Calculated properties

At the PBEsol+DMFT level, 1T-TiSe2 ([1-100] axis strained uniaxially by -1.2%) shows a largest lasting moment of a d shell in the paramagnet of 0.012 μB, a largest instantaneous moment of a d shell of 1.474 μB and a mass enhancement of the quasiparticles of 1.098.

At the PBEsol+DMFT level, Y2RhAgAl4 [Amm2] shows a largest lasting moment of a d shell in the paramagnet of 0.016 μB, a largest instantaneous moment of a d shell of 1.146 μB and a mass enhancement of the quasiparticles of 1.010.